[RPBE] diffusive transport of manganese along the Cu(111)/TiN(111) coincidence interface (TiN terminated by N), matched at 4:3 surface cells, rotated by 30°, TiN strained by -2.4% and -2.4% (remark: the same calculation in r2SCAN missed its lab check; an idealized interface): Q = E_f + E_m along [-101] (E_f = 0 if no defect must form) = 0.85 eV, Q = E_f + E_m along [1-21] (E_f = 0 if no defect must form) = 0.85 eV, activation energy difference relative to bulk diffusion, along the easiest direction = -0.80 eV, segregation-corrected activation energy difference, Q_gb + E_seg − Q_bulk (easiest direction) = -1.62 eV
[harmonic transition-state theory on r2SCAN+rVV10//rev-vdW-DF2] the reaction CH3CCHC(CH2)O* → CH3CCHCCH2* + O* on Al-terminated θ-CuAl2(001) (remark: the same calculation in rev-vdW-DF2 missed its lab check on barriers): log₁₀ of the forward rate constant k_f (s⁻¹) at 200 °C = 3.2, log₁₀ of the forward rate constant k_f (s⁻¹) at 300 °C = 5.1, log₁₀ of the forward rate constant k_f (s⁻¹) at 400 °C = 6.4, base-10 logarithm of the per-site reverse rate constant in s⁻¹ at 300 °C and unit coverages = -7.5
[r2SCAN meta-GGA] V_O filled by one H in amorphous In-Ga-O, In:Ga = 1:1, charge -1, with H bonded to In at 1.75 Å, In at 1.93 Å, and 2.33 Å from the nearest O (remark: a learned potential made the glass; this method's wavenumbers just missed their lab check): top harmonic frequency among the H vibrations = 1883 cm^-1, Bader charge of the hydrogen atom = -0.43 e
[r2SCAN + T-matrix and Boltzmann transport] C in Fd-3m, interstitial N, charge +1, no free-carrier scattering, 1e20 defects/cm³ (remark: this method missed its lab check on dopants that give free carriers): ⟨τ_ph-def⁻¹⟩ at 4 THz = 2.9 ns⁻¹, ⟨τ_ph-def⁻¹⟩ at 6 THz = 25 ns⁻¹, ⟨τ_ph-def⁻¹⟩ at 8 THz = 180 ns⁻¹, ⟨τ_ph-def⁻¹⟩ at 12 THz = 250 ns⁻¹, ⟨τ_ph-def⁻¹⟩ at 16 THz = 160 ns⁻¹, ⟨τ_ph-def⁻¹⟩ at 24 THz = 120 ns⁻¹
[harmonic transition-state theory on RPBE//rev-vdW-DF2] elementary step CH2NH* + * → CHNH* + H* on Pt(111): log₁₀ of the forward rate constant k_f (s⁻¹) at 200 °C = 7.8, log₁₀ of the forward rate constant k_f (s⁻¹) at 300 °C = 8.9, log₁₀ of the forward rate constant k_f (s⁻¹) at 400 °C = 9.6, base-10 logarithm of the per-site reverse rate constant in s⁻¹ at 300 °C and unit coverages = 4.8, base-10 logarithm of the reactive sticking coefficient at 300 °C = -4.6
[r2SCAN+rVV10] 4L-WS2 with an AbA–BcB–CaC–AbA stacking sequence, sites lettered from the bottom, anions in capitals, doped by two symmetric gates, carriers at 300 K, atoms held fixed, steps are vacuum above minus below, each extrapolated to the plane midway between the outermost atoms (remark: this method missed its lab check): electrostatic potential step at p = 3×10¹³ cm⁻² = -48.9 mV, electrostatic potential step at p = 1×10¹³ cm⁻² = -108.9 mV, electrostatic potential step at p = 0.3×10¹³ cm⁻² = -144.3 mV, step in electrostatic potential with no mobile charge carriers = -162.2 mV, electrostatic potential difference across the stack at an electron concentration of 0.3×10¹³ cm⁻² = -121.3 mV, electrostatic potential difference across the stack at an electron concentration of 1×10¹³ cm⁻² = -61.5 mV
[PBEsol + Boltzmann transport] intermetallic Ni5Al3 in No. 65, with the a axis shorter than b (remark: the same calculation in r2SCAN missed its lab check): phonon-limited electrical resistivity along a at 295 K = 11.5 μΩ·cm, ρ_ph along the b axis at 295 K = 18.1 μΩ·cm, electrical resistivity due to phonon scattering at 295 K, current along c = 11.2 μΩ·cm, average electrical resistivity over crystal directions at 295 K, phonon scattering only = 12.9 μΩ·cm
[r2SCAN+rVV10] a free-standing (110) film of 6 cation layers cut from tetragonal (P42/nmc) ZrO2, indexed on a 3.6 × 3.6 × 5.2 Å cell, with 1 HCl taken up on each face per 26 Å² cell (remark: not checked against measurements; the film left that phase as it relaxed, and what it became depends on the search): mean QTAIM charge of the cations in cation plane 1 from the surface (top and bottom averaged) = 2.62 e, mean QTAIM charge of the cations in cation plane 2 from the surface (top and bottom averaged) = 2.67 e, mean QTAIM charge of the cations in cation plane 3 from the surface (top and bottom averaged) = 2.67 e